Calculated properties

At the rev-vdW-DF2 level, a 2D slab of S4Se4Ti3Zr (remark: doubtful: it includes the strain energy of another functional's geometry) shows a ΔE_mix vs. isostructural 2D TiSSe and 2D ZrSSe of 16.80 meV/atom.